Simulation summary

## NbCoSn (F-43m), carriers: holes
a model fitted to full electron-phonon transport (PBEsol, on bands fitted to HSE06's, with spin-orbit coupling) results
peak directionally averaged thermoelectric power factor for holes, predicted by a model fit to full matrix elements: 56 μW/(cm K²)

## BN (P63/mmc, No. 194), carriers: holes
a model fitted to full electron-phonon transport (PBEsol, on bands fitted to HSE06's) results
peak directionally averaged thermoelectric power factor for holes, predicted by a model fit to full matrix elements: 240 μW/(cm K²)

## AgSe2Tm (P-3m1, No. 164), carriers: holes
a model fitted to full electron-phonon transport (PBEsol, on bands fitted to HSE06's) results
peak directionally averaged thermoelectric power factor for holes, predicted by a model fit to full matrix elements: 7.2 μW/(cm K²)

## ZrPtGe (F-43m), carriers: holes
a model fitted to full electron-phonon transport (PBEsol, on bands fitted to HSE06's, with spin-orbit coupling) results
peak directionally averaged thermoelectric power factor for holes, predicted by a model fit to full matrix elements: 29 μW/(cm K²)

## AgScSe2 (P-3m1, No. 164), carriers: holes
a model fitted to full electron-phonon transport (PBEsol, on bands fitted to HSE06's, with spin-orbit coupling) results
peak directionally averaged thermoelectric power factor for holes, predicted by a model fit to full matrix elements: 4.4 μW/(cm K²)

## AlVO4 (Cmcm), carriers: holes
a model fitted to full electron-phonon transport (PBEsol, on bands fitted to HSE06's) results
peak directionally averaged thermoelectric power factor for holes, predicted by a model fit to full matrix elements: 7.2 μW/(cm K²)

## S2TlTm (R-3m, No. 166)
a model fitted to full electron-phonon transport (PBEsol, on bands fitted to HSE06's) results
peak directionally averaged thermoelectric power factor for holes, predicted by a model fit to full matrix elements: 2.9 μW/(cm K²)

## AlC4LiSi3 (Pmn21, No. 31), carriers: holes
a model fitted to full electron-phonon transport (PBEsol, on bands fitted to HSE06's) results
peak directionally averaged thermoelectric power factor for holes, predicted by a model fit to full matrix elements: 27 μW/(cm K²)

## Bi2Se2Te (P-3m1, No. 164), carriers: holes
a model fitted to full electron-phonon transport (PBEsol, on bands fitted to HSE06's, with spin-orbit coupling) results
peak directionally averaged thermoelectric power factor for holes, predicted by a model fit to full matrix elements: 7.1 μW/(cm K²)

## AsGaSeSi (R3m, No. 160), carriers: holes
a model fitted to full electron-phonon transport (PBEsol, on bands fitted to HSE06's, with spin-orbit coupling) results
peak directionally averaged thermoelectric power factor for holes, predicted by a model fit to full matrix elements: 13 μW/(cm K²)

## BiLa3S6 (R-3, No. 148)
a model fitted to full electron-phonon transport (PBEsol, on bands fitted to HSE06's, with spin-orbit coupling) results
peak directionally averaged thermoelectric power factor for holes, predicted by a model fit to full matrix elements: 3.5 μW/(cm K²)

## Ga3AlTeSe3 (P3m1), carriers: holes
a model fitted to full electron-phonon transport (PBEsol, on bands fitted to HSE06's, with spin-orbit coupling) results
peak directionally averaged thermoelectric power factor for holes, predicted by a model fit to full matrix elements: 5.4 μW/(cm K²)

## AuBaSbSr (P4/nmm, No. 129), carriers: holes
a model fitted to full electron-phonon transport (PBEsol, on bands fitted to HSE06's, with spin-orbit coupling) results
peak directionally averaged thermoelectric power factor for holes, predicted by a model fit to full matrix elements: 23 μW/(cm K²)

## ZnBe3Se4 (P-43m), carriers: holes
a model fitted to full electron-phonon transport (PBEsol, on bands fitted to HSE06's, with spin-orbit coupling) results
peak directionally averaged thermoelectric power factor for holes, predicted by a model fit to full matrix elements: 15 μW/(cm K²)

## ZrPdSn (F-43m)
a model fitted to full electron-phonon transport (PBEsol, on bands fitted to HSE06's, with spin-orbit coupling) results
peak directionally averaged thermoelectric power factor for holes, predicted by a model fit to full matrix elements: 36 μW/(cm K²)

## I2Zr (P63/mmc, No. 194), carriers: holes
a model fitted to full electron-phonon transport (PBEsol, on bands fitted to HSE06's, with spin-orbit coupling) results
peak directionally averaged thermoelectric power factor for holes, predicted by a model fit to full matrix elements: 140 μW/(cm K²)

## 2H-AuAlO2 (P63/mmc), carriers: holes
a model fitted to full electron-phonon transport (PBEsol, on bands fitted to HSE06's, with spin-orbit coupling) results
peak directionally averaged thermoelectric power factor for holes, predicted by a model fit to full matrix elements: 53 μW/(cm K²)

## S2Y (C2/m, No. 12)
a model fitted to full electron-phonon transport (PBEsol, on bands fitted to HSE06's, with spin-orbit coupling) results
peak directionally averaged thermoelectric power factor for holes, predicted by a model fit to full matrix elements: 4.2 μW/(cm K²)